DFT results

Within r²SCAN molecular dynamics, a primary Mg recoil in MgO (Fm-3m, no. 225) (6 O nearest neighbours, 184-atom supercell at 0 K, initial velocity ~3° from [111] and 52° from the vector to one of those neighbours, aimed to miss the O atom 3.6 Å ahead by 0.2 Å) is found to have a max. KE of any other atom (E<sub>PKA</sub> = 11.9 eV) of 0.9 eV, a max. KE of any other atom (E<sub>PKA</sub> = 14.3 eV) of 1.2 eV, a max. KE of any other atom (E<sub>PKA</sub> = 17.2 eV) of 2.6 eV, a max. KE of any other atom (E<sub>PKA</sub> = 20.6 eV) of 4.1 eV, a max. KE of any other atom (E<sub>PKA</sub> = 24.8 eV) of 6.6 eV and a max. KE of any other atom (E<sub>PKA</sub> = 29.7 eV) of 10.0 eV.

Within r²SCAN molecular dynamics, a primary Al recoil in Al<sub>2</sub>O<sub>3</sub> (corundum-type, 6-fold O coordination, 190-atom cell, T = 0 K, launched along [1 -0.1 -0.9 0.02] at 42° to the vector to a bonded neighbor, aimed to pass 0.5 Å from the Al atom 2.8 Å ahead) is found to have a max. KE of any other atom (E<sub>PKA</sub> = 11.9 eV) of 1.9 eV, a max. KE of any other atom (E<sub>PKA</sub> = 17.2 eV) of 3.4 eV, a max. KE of any other atom (E<sub>PKA</sub> = 20.6 eV) of 4.5 eV, a max. KE of any other atom (E<sub>PKA</sub> = 24.8 eV) of 6.1 eV, a max. KE of any other atom (E<sub>PKA</sub> = 29.7 eV) of 8.2 eV and a max. KE of any other atom (E<sub>PKA</sub> = 35.7 eV) of 11.1 eV.

Within r²SCAN molecular dynamics, a primary N recoil in AlN (P6<sub>3</sub>mc, no. 186) (wurtzite phase, primary knock-on atom with 4 Al nearest neighbors, 192-atom simulation cell, T = 0 K, initial velocity along [0.11 0.08 -0.19 -1], 10° from the vector to a nearest neighbor, aimed 0.3 Å wide of the Al atom 1.9 Å ahead) is found to have a max. KE of any other atom (E<sub>PKA</sub> = 35.7 eV) of 21.2 eV, a max. KE of any other atom (E<sub>PKA</sub> = 42.8 eV) of 26.0 eV, a max. KE of any other atom (E<sub>PKA</sub> = 46.9 eV) of 28.5 eV and a max. KE of any other atom (E<sub>PKA</sub> = 51.4 eV) of 31.5 eV.

A recoiling N atom in Si3N4 (β-Si3N4 structure, on a threefold axis, bonded to 3 Si, 182-atom cell at 0 K, kicked along [-0.01 0.26 -0.26 -1], 64° from pointing at a bonded neighbour, on a line that passes 1.5 Å from the N atom 2.4 Å ahead) was studied in r²SCAN molecular dynamics, where its max. KE of any other atom (E<sub>PKA</sub> = 11.9 eV) equals 1.3 eV, its max. KE of any other atom (E<sub>PKA</sub> = 14.3 eV) equals 1.6 eV, its max. KE of any other atom (E<sub>PKA</sub> = 15.7 eV) equals 1.9 eV and its max. KE of any other atom (E<sub>PKA</sub> = 17.2 eV) equals 1.4 eV.